compound  symmetry  method  bulk modulus B_0 [GPa]
FrKAlAgCl6  F-43m  DFT-PBEsol  34